Simulation summary

BeCdSe2 in Pna2_1, electron carriers / r2SCAN with spin–orbit coupling / S (300 K, doping 1e+18 cm⁻³): -284 μV K⁻¹ / S (300 K, doping 1e+19 cm⁻³): -115 μV K⁻¹ / S (300 K, doping 1e+20 cm⁻³): -31 μV K⁻¹